DFT results

LDA on r2SCAN+rVV10 geometries gives a ferroelectric o-phase (Pca21) Hf0.5Zr0.5O2 (001) layer between two grounded W (110) contacts (8 cation planes thick, ordered alloy, bcc W strained to fit the film, abrupt single-domain model, polarization counted from cubic fluorite, with Nb in place of all the outermost cations and 1/2 O added for each outermost cation at its top interface, polarized toward the top interface) (remark: not checked against measurements) an E⊥ in the film (normal to the film plane, negative if opposing P) of 0.8 MV/cm. RPBE on r2SCAN+rVV10 geometries predicts that a shorted capacitor of polar (Pca21) Hf0.5Zr0.5O2 (001) between Si-ended CoSi2(001) electrodes (10 cation planes thick, ordered alloy, fluorite-type CoSi2 strained to fit the film, abrupt single-domain model, polarization counted from cubic fluorite) (remark: not checked against measurements; the electrode is strained by up to 5.1%) has an E⊥ in the film (normal to the film plane, negative if opposing P) of 0.1 MV/cm.